Computed values

## gallium bismuthide in F-43m, keeping the GaSb lattice
PBE+D3(BJ) results
compression modulus: 66 GPa